Computed values

Ta₃NbC (C2/m, no. 12)
functional: DFT-r2SCAN
Ta 5d orbital occupancy per atom: 3.9
mean energy of the filled tantalum 5d states measured from the Fermi level: -2.44 eV
Nb 4d orbital occupancy per atom: 4.3
mean energy of the filled niobium 4d states measured from the Fermi level: -1.67 eV
C 2p orbital occupancy per atom: 3.3
mean energy of the filled carbon 2p states measured from the Fermi level: -4.88 eV

half-Heusler ZrNiGe (F4̄3m, no. 216)
functional: r2SCAN shifted to the HSE06 gap
direct optical absorption coefficient α at λ = 589 nm: 46 per μm
maximum theoretical PV efficiency for a 0.5-micrometer-thick absorber (direct absorption only): 15.2 %

C₂₀H₁₆Cl₂N₂O₄Zn₂ (P1̄, no. 2)
functional: r2SCAN+rVV10
B/G: 2.91
longitudinal sound velocity: 4.02 km s⁻¹
shear wave velocity: 1.95 km s⁻¹
average sound speed v_avg: 2.20 km s⁻¹
characteristic Debye temperature Θ: 299 K
κL,min: 0.92 W m-1 K-1

CoRu₃Al₄ (I4/mmm, no. 139)
functional: DFT-r2SCAN
bulk modulus: 195 GPa